PET-MAD-S 1.6 (machine-learned potential) predicts that Y2Sb [#129] has a ΔE_f of -1.0 eV atom⁻¹.